First-principles data

HSE06 on r2SCAN geometries predicts that an In atom (bonded to 6 O; 3.97 Å from the defect) at interstitial H (charge +1; as a hydroxyl; nearest metals In at 2.6 Å, In at 2.7 Å, In at 2.7 Å, In at 3.0 Å and In at 3.1 Å) in a-In–Ga–Zn–O with cation ratio In:Ga:Zn = 4:1:1 (remark: such values missed their lab check, which had only other elements; a learned potential made the glass) has an indium-115 quadrupolar coupling C_Q of 241 MHz.
HSE06 on r2SCAN geometries gives an In atom (with a share of the trapped electrons; neighbours O at 2.19, 2.22, 2.23, 2.37 and 2.49 Å; nearest metal Zn at 2.61 Å; 3.01 Å from the defect) at interstitial H (charge -1; as a hydroxyl; nearest metals Ga at 2.2 Å, Ga at 2.7 Å, Ga at 2.7 Å, Ga at 2.8 Å and In at 3.0 Å) in a-In–Ga–Zn–O with cation ratio In:Ga:Zn = 1:4:1 (remark: such values missed their lab check, which had only other elements; a learned potential made the glass; metals trap two of the electrons, and in HSE06 such forms are almost never as stable as charge +1; includes a lasting rearrangement of the glass) an indium-115 quadrupolar coupling C_Q of -350 MHz and a quadrupolar asymmetry parameter η$_{Q}$ of 0.45.
DFT (r2SCAN) gives an In atom (bonded to 6 O; 3.34 Å from the defect) at two interstitial H from a split H2 (charge 0; as one H on metal and a hydroxyl; the metals nearest to either H are Zn at 1.7 Å, Zn at 1.8 Å, In at 2.7 Å, Zn at 2.7 Å and Zn at 2.7 Å) in a-In–Ga–Zn–O with cation ratio In:Ga:Zn = 5:1:6 (remark: such values missed their lab check, which had only other elements; a learned potential made the glass) an indium-115 quadrupolar coupling C_Q of 155 MHz and a quadrupolar asymmetry parameter η$_{Q}$ of 0.36.
HSE06 on r2SCAN geometries predicts that an In atom (with a share of the trapped electrons; neighbours O at 2.16, 2.20, 2.21 and 2.22 Å; nearest metal In at 2.88 Å; 1.73 Å from the defect) at an O vacancy (charge 0; the missing O was bonded to 3 In; nearest metals In at 1.6 Å, In at 1.7 Å, In at 2.0 Å and In at 3.8 Å) in amorphous In-Zn-O with In:Zn = 5:1 (remark: such values missed their lab check, which had only other elements; a learned potential made the glass) has an indium-115 quadrupolar coupling C_Q of 195 MHz and a quadrupolar asymmetry parameter η$_{Q}$ of 0.47.
HSE06 on r2SCAN geometries gives an In atom (bonded to 6 O; 3.86 Å from the defect) at an O vacancy with one H 2.4 Å away (charge -1; as H on metal; the missing O was bonded to 2 In, 1 Ga and 1 Zn; the metals nearest to the vacant site are In at 1.5 Å, In at 1.8 Å, Zn at 2.6 Å, Ga at 2.9 Å and Zn at 3.7 Å) in a-In–Ga–Zn–O with cation ratio In:Ga:Zn = 5:1:3 (remark: such values missed their lab check, which had only other elements; a learned potential made the glass; it may ionize in a larger cell; metals trap two of the electrons, and in HSE06 such forms are almost never as stable as charge +1) an indium-115 quadrupolar coupling C_Q of -341 MHz.
LAK on r2SCAN geometries gives an In atom (bonded to 5 O; 3.83 Å from the defect) at an O vacancy with one H 3.6 Å away (charge -1; as H on metal; the missing O was bonded to 2 In and 2 Zn; the metals nearest to the vacant site are In at 1.8 Å, In at 2.1 Å, Zn at 2.3 Å, Zn at 2.4 Å and In at 3.5 Å) in a-In–Ga–Zn–O with cation ratio In:Ga:Zn = 1:1:4 (remark: such values missed their lab check, which had only other elements; a learned potential made the glass; it may ionize in a larger cell; metals trap two of the electrons, and in HSE06 such forms are almost never as stable as charge +1) an indium-115 quadrupolar coupling C_Q of -198 MHz.
LAK on r2SCAN geometries predicts that an In atom (bonded to 5 O; 3.63 Å from the defect) at an O vacancy holding two H (charge +2; as one H on metal and a hydroxyl; the missing O was bonded to 3 In and 1 Zn; nearest metals Zn at 1.7 Å, In at 2.0 Å, In at 2.6 Å, In at 3.0 Å and In at 3.6 Å) in amorphous In-Zn-O with In:Zn = 1:3 (remark: such values missed their lab check, which had only other elements; a learned potential made the glass) has an indium-115 quadrupolar coupling C_Q of -252 MHz.
LAK on r2SCAN geometries gives an In atom (bonded to 7 O at 2.13 to 2.59 Å) in amorphous In-Ga-Zn oxide (In:Ga:Zn = 1:2:1) (defect-free, quenched sample 5) (remark: such values missed their lab check, which had only other elements; a learned potential made the glass; the sign means little, as η is near 1) an indium-115 quadrupolar coupling C_Q of -196 MHz.
r2SCAN with semicore states gives an In atom (bonded to 4 O at 2.00 to 2.10 Å) (the lower in coupling of 2 such) in a-In–Ga–Zn–O with cation ratio In:Ga:Zn = 2:1:2 (defect-free, quenched sample 6) (remark: such values missed their lab check, which had only other elements; a learned potential made the glass) an indium-115 quadrupolar coupling C_Q of -271 MHz.
LAK on r2SCAN geometries gives an In atom (bonded to 6 O; 3.68 Å from the defect) at an O vacancy (charge +2; the missing O was bonded to 2 In and 2 Zn; nearest metals Zn at 2.1 Å, In at 2.3 Å, Zn at 2.5 Å, In at 3.0 Å and In at 3.6 Å) in amorphous In-Zn-O with In:Zn = 1:1 (remark: such values missed their lab check, which had only other elements; a learned potential made the glass; includes a lasting rearrangement of the glass) an indium-115 quadrupolar coupling C_Q of -55 MHz.
LAK on r2SCAN geometries predicts that an In atom (bonded to 6 O; 3.48 Å from the defect) at an O vacancy (charge 0; the missing O was bonded to 1 In and 2 Zn; nearest metals Zn at 1.7 Å, In at 1.8 Å, Zn at 2.4 Å, In at 3.5 Å and In at 3.5 Å) in amorphous In-Zn-O with In:Zn = 2:1 (remark: such values missed their lab check, which had only other elements; a learned potential made the glass; includes a lasting rearrangement of the glass) has an indium-115 quadrupolar coupling C_Q of -161 MHz.
LAK on r2SCAN geometries predicts that an In atom (bonded to 5 O; to 6 O without the defect; 2.42 Å from the defect) at an O vacancy (charge 0; the missing O was bonded to 2 In and 2 Ga; nearest metals In at 1.9 Å, Ga at 1.9 Å, Ga at 2.4 Å, In at 2.4 Å and In at 3.6 Å) in a-In–Ga–Zn–O with cation ratio In:Ga:Zn = 2:3:1 (remark: such values missed their lab check, which had only other elements; a learned potential made the glass) has an indium-115 quadrupolar coupling C_Q of 152 MHz.
HSE06 on r2SCAN geometries gives an In atom (bonded to 5 O; 3.23 Å from the defect) at an O vacancy (charge 0; the missing O was bonded to 3 In and 1 Ga; nearest metals Ga at 1.6 Å, In at 2.1 Å, In at 2.3 Å, In at 2.6 Å and In at 3.2 Å) in amorphous In-Ga-O with In:Ga = 1:1 (remark: such values missed their lab check, which had only other elements; a learned potential made the glass) an indium-115 quadrupolar coupling C_Q of 199 MHz.
HSE06 on r2SCAN geometries predicts that an In atom (with a share of the trapped electrons; neighbours O at 2.14, 2.16, 2.33 and 2.48 Å; nearest metal In at 2.90 Å; 4.56 Å from the defect) at interstitial H (charge -1; as a hydroxyl; nearest metals Ga at 2.4 Å, In at 2.4 Å, In at 2.5 Å, In at 2.7 Å and In at 3.5 Å) in amorphous In-Ga oxide (In:Ga = 3:1) (remark: such values missed their lab check, which had only other elements; a learned potential made the glass; metals trap two of the electrons, and in HSE06 such forms are almost never as stable as charge +1; includes a lasting rearrangement of the glass) has an indium-115 quadrupolar coupling C_Q of -439 MHz and a quadrupolar asymmetry parameter η$_{Q}$ of 0.23.
DFT (r2SCAN) predicts that an In atom (bonded to 6 O; 2.98 Å from the defect) at interstitial H (charge -1; as a hydroxyl; nearest metals Zn at 2.3 Å, Zn at 2.4 Å, Ga at 2.6 Å, In at 2.6 Å and In at 3.0 Å) in a-In–Ga–Zn–O with cation ratio In:Ga:Zn = 1:3:2 (remark: such values missed their lab check, which had only other elements; a learned potential made the glass; metals trap two of the electrons, and in HSE06 such forms are almost never as stable as charge +1) has an indium-115 quadrupolar coupling C_Q of -113 MHz and a quadrupolar asymmetry parameter η$_{Q}$ of 0.44.
LAK on r2SCAN geometries predicts that an In atom (bonded to 5 O; to 6 O without the defect; 3.22 Å from the defect) at interstitial H (charge +1; as a hydroxyl; nearest metals Ga at 2.4 Å, Ga at 2.5 Å, Ga at 2.9 Å, In at 3.0 Å and Ga at 3.1 Å) in amorphous In-Ga oxide (In:Ga = 1:5) (remark: such values missed their lab check, which had only other elements; a learned potential made the glass; includes a lasting rearrangement of the glass) has an indium-115 quadrupolar coupling C_Q of 313 MHz.
LAK on r2SCAN geometries gives an In atom (bonded to 6 O; 2.40 Å from the defect) at interstitial H (charge +1; as a hydroxyl; nearest metals In at 2.4 Å, In at 2.4 Å, In at 2.7 Å, Ga at 2.7 Å and Ga at 2.9 Å) in amorphous In-Ga-O with In:Ga = 2:1 (remark: such values missed their lab check, which had only other elements; a learned potential made the glass) an indium-115 quadrupolar coupling C_Q of 205 MHz.
HSE06 on r2SCAN geometries predicts that an In atom (bonded to 4 O; 3.76 Å from the defect) at an O vacancy (charge +2; the missing O was bonded to 3 In; nearest metals In at 2.1 Å, In at 2.2 Å, In at 2.5 Å, In at 3.4 Å and In at 3.8 Å) in amorphous In2O3 (remark: such values missed their lab check, which had only other elements; a learned potential made the glass) has an indium-115 quadrupolar coupling C_Q of -114 MHz.
HSE06 on r2SCAN geometries gives an In atom (bonded to 5 O; 3.67 Å from the defect) at interstitial H (charge +1; as a hydroxyl; nearest metals In at 2.5 Å, Zn at 2.5 Å, Zn at 2.8 Å, In at 2.9 Å and In at 3.0 Å) in amorphous In-Ga-Zn oxide (In:Ga:Zn = 3:2:1) (remark: such values missed their lab check, which had only other elements; a learned potential made the glass) an indium-115 quadrupolar coupling C_Q of -242 MHz.
DFT (r2SCAN) gives an In atom (bonded to 5 O; 3.64 Å from the defect) at an O vacancy holding two H (charge 0; as two H on metals; the missing O was bonded to 1 In, 1 Ga and 2 Zn; nearest metals Ga at 1.6 Å, Zn at 1.9 Å, In at 2.5 Å, Zn at 2.7 Å and Zn at 3.4 Å) in a-In–Ga–Zn–O with cation ratio In:Ga:Zn = 4:2:3 (remark: such values missed their lab check, which had only other elements; a learned potential made the glass) an indium-115 quadrupolar coupling C_Q of 230 MHz and a quadrupolar asymmetry parameter η$_{Q}$ of 0.42.
LAK on r2SCAN geometries gives an In atom (bonded to 5 O and 1 H; to 6 O without the defect; 1.91 Å from the defect) at interstitial H (charge -1; as H on metal; nearest metals In at 1.8 Å, In at 1.9 Å, Zn at 2.7 Å, Zn at 3.0 Å and In at 3.2 Å) in a-In–Ga–Zn–O with cation ratio In:Ga:Zn = 2:1:1 (remark: such values missed their lab check, which had only other elements; a learned potential made the glass; usually not the lowest form at this charge) an indium-115 quadrupolar coupling C_Q of -143 MHz.
r2SCAN with semicore states gives an In atom (bonded to 6 O at 2.01 to 2.59 Å) in amorphous In-Ga-O with In:Ga = 1:2 (defect-free, quenched sample 3) (remark: such values missed their lab check, which had only other elements; a learned potential made the glass; the sign means little, as η is near 1) an indium-115 quadrupolar coupling C_Q of 250 MHz.
HSE06 on r2SCAN geometries gives an In atom (bonded to 6 O; 3.83 Å from the defect) at interstitial H (charge -1; as H on metal; nearest metals In at 1.7 Å, Zn at 2.2 Å, Ga at 3.0 Å, In at 3.1 Å and In at 3.5 Å) in a-In–Ga–Zn–O with cation ratio In:Ga:Zn = 10:1:1 (remark: such values missed their lab check, which had only other elements; a learned potential made the glass; usually not the lowest form at this charge; includes a lasting rearrangement of the glass) an indium-115 quadrupolar coupling C_Q of 259 MHz.
LAK on r2SCAN geometries gives an In atom (bonded to 6 O; 3.69 Å from the defect) at an O vacancy holding two H (charge 0; as two H on metals; the missing O was bonded to 2 In and 1 Ga; nearest metals In at 1.8 Å, Ga at 2.0 Å, In at 2.9 Å, Zn at 3.1 Å and In at 3.3 Å) in a-In–Ga–Zn–O with cation ratio In:Ga:Zn = 3:1:1 (remark: such values missed their lab check, which had only other elements; a learned potential made the glass; includes a lasting rearrangement of the glass) an indium-115 quadrupolar coupling C_Q of 247 MHz.
DFT (r2SCAN) gives an In atom (bonded to 6 O; 3.93 Å from the defect) at an O vacancy (charge 0; the missing O was bonded to 1 Ga and 2 Zn; nearest metals Zn at 1.6 Å, Ga at 1.6 Å, Zn at 2.1 Å, Zn at 3.3 Å and Ga at 3.3 Å) in a-In–Ga–Zn–O with cation ratio In:Ga:Zn = 1:1:2 (remark: such values missed their lab check, which had only other elements; a learned potential made the glass; includes a lasting rearrangement of the glass; the sign means little, as η is near 1) an indium-115 quadrupolar coupling C_Q of 142 MHz and a quadrupolar asymmetry parameter η$_{Q}$ of 0.95.
HSE06 on r2SCAN geometries predicts that an In atom (bonded to 4 O; to 5 O without the defect; 2.70 Å from the defect) at an O vacancy (charge 0; the missing O was bonded to 2 In and 2 Zn; nearest metals In at 1.8 Å, Zn at 1.8 Å, Zn at 2.5 Å, In at 2.7 Å and Zn at 3.1 Å) in amorphous In-Zn-O with In:Zn = 1:2 (remark: such values missed their lab check, which had only other elements; a learned potential made the glass) has an indium-115 quadrupolar coupling C_Q of -108 MHz.
HSE06 on r2SCAN geometries gives an In atom (bonded to 5 O; to 6 O without the defect; 2.49 Å from the defect) at an O vacancy with one H 3.7 Å away (charge +1; as H on metal; the missing O was bonded to 3 In and 2 Zn; the metals nearest to the vacant site are Zn at 2.2 Å, In at 2.2 Å, In at 2.3 Å, In at 2.5 Å and Zn at 2.5 Å) in a-In–Ga–Zn–O with cation ratio In:Ga:Zn = 2:1:3 (remark: such values missed their lab check, which had only other elements; a learned potential made the glass) an indium-115 quadrupolar coupling C_Q of -234 MHz.